Calculated properties

With vdW-DF3-opt2, we obtain for Ga_Hg (site 1 of 2) in rhombohedral MgHg₂Zn₂Te₅ (R3m) (1 in every 8 substituted) a calculated E_gap (HOMO-LUMO) of 0.000 eV.

With DFT (LDA), we obtain for V_Se× (site 3 of 3) in orthorhombic Pb₃SnSSe₃ (Pmm2) (32 atoms/cell) a calculated E_gap (HOMO-LUMO) of 0.000 eV.

With rVV10, we obtain for InGa3TeSe3 (P1) a calculated E_gap (HOMO-LUMO) of 0.119 eV.

With DFT-HSE06, we obtain for V_Ga× (site 2 of 2) in triclinic In₄Ga₂As₅Sb (P1) (24 atoms/cell) a calculated E_gap (HOMO-LUMO) of 0.000 eV.

Calculations on Si_Ge× (site 12 of 13) in trigonal Sn₂Ge₁₃Si (P3m1) (48 atoms/cell) with B1WC (remark: doubtful) yield a calculated E_gap (HOMO-LUMO) of 0.110 eV.

Calculations on Hg_Au in monoclinic CsAuNH₃ (C2/c) (1 in every 8 substituted) with DFT-HSE06 yield a calculated E_gap (HOMO-LUMO) of 0.000 eV.

With DFT-PBEsol, we obtain for a neutral Sb vacancy in Al3PAsSb (C2221) (24-atom cell) (remark: doubtful: it relaxed to a cell whose proportions differ from the given one's by over 8%) a calculated E_gap (HOMO-LUMO) of 0.000 eV.

With r2SCAN+D3(BJ), we obtain for a vanadium atom occupying a Zr lattice site in rhombohedral Zr₃TiSe₈ (R-3m) (1 in every 6 substituted) (remark: doubtful: the moment doesn't fit the electron count, so bands are partly filled on this k-mesh) a calculated E_gap (HOMO-LUMO) of 0.000 eV.

With DFT-HSE06, we obtain for Pb_Sn in tetragonal MgAg₂SnSe₄ (I-4) (1 in every 4 substituted) a calculated E_gap (HOMO-LUMO) of 0.928 eV.

Calculations on V_In× (site 3 of 4) in triclinic In₄Ga₃As₇ (P1) (28 atoms/cell) with rMS-RPBEl yield a calculated E_gap (HOMO-LUMO) of 0.000 eV.

With DSH, we obtain for Hᵢ× in trigonal BaSbAsO₆ (P312) (27 atoms/cell) a calculated E_gap (HOMO-LUMO) of 3.277 eV, a total spin moment ms of the cell of 1 μB and a largest on-site spin moment of 0.258 μB.

Calculations on V_O× (next to 1 Bi and 2 In) in orthorhombic IrIn₂BiO₈ (Cmmm) (24 atoms/cell) with r2SCAN+D3(BJ) (remark: not the ground state) yield a calculated E_gap (HOMO-LUMO) of 0.128 eV.

With DFT (LDA), we obtain for As_Te (next to 4 Hg) in monoclinic Hg₃ZnSe₂Te₂ (Pm) (1 in every 8 substituted) a calculated E_gap (HOMO-LUMO) of 0.000 eV.

With DFT-PBEsol, we obtain for W substituting for In in chalcopyrite CuInSe2 (I-42d) (1 in 10) a calculated E_gap (HOMO-LUMO) of 0.000 eV.

With CAM-B3LYP, we obtain for V_P× in monoclinic BaThP₂O₈ (C2/c) (48 atoms/cell) a calculated E_gap (HOMO-LUMO) of 5.718 eV, a total spin moment ms of the cell of 1 μB and a largest on-site spin moment of 0.401 μB.

With DFT-r2SCAN, we obtain for trigonal Ta₄NbV₃C₄ (P3m1) a calculated E_gap (HOMO-LUMO) of 0.000 eV.

Calculations on Cs2LiMnH6 (P-3m1) with DFT-HSE06 yield a calculated E_gap (HOMO-LUMO) of 2.667 eV and a largest on-site spin moment of 1.635 μB.

Calculations on Zn_Li in trigonal potassium lithium sulfate (P31c) (1 in every 6 substituted) with DD-r2SCANH yield a calculated E_gap (HOMO-LUMO) of 4.676 eV, a total spin moment ms of the cell of 1 μB and a largest on-site spin moment of 0.323 μB.

Calculations on Ir substituting for Ca in cubic CaSiO3 perovskite (Pm-3m) (1 in 7) with DFT-HSE06 yield a calculated E_gap (HOMO-LUMO) of 2.845 eV, a total spin moment ms of the cell of 3 μB and a largest on-site spin moment of 2.507 μB.

Calculations on Al_Si (site 4 of 6) in monoclinic Si₆Ge₅Sn (Pm) (1 in every 24 substituted) with DFT-HSE06 yield a calculated E_gap (HOMO-LUMO) of 0.000 eV.

Calculations on Pt substituting for Si in C40 CrSi2 (P6222) (1 in 18) with DFT (LDA) yield a calculated E_gap (HOMO-LUMO) of 0.000 eV.

With DD-RSH-CAM, we obtain for Te_Cl (2-fold site) in triclinic H₄CdCN₂OCl₂ (P-1) (1 in every 8 substituted) a calculated E_gap (HOMO-LUMO) of 3.049 eV, a total spin moment ms of the cell of 1 μB and a largest on-site spin moment of 0.424 μB.

Calculations on Hg4S2SeTe (Pmm2) with mTASK yield a calculated E_gap (HOMO-LUMO) of 0.000 eV.

With optPBE-vdW, we obtain for Te_Se in orthorhombic Ba₂TiS₃Se (Immm) (1 in every 5 substituted) a calculated E_gap (HOMO-LUMO) of 0.000 eV.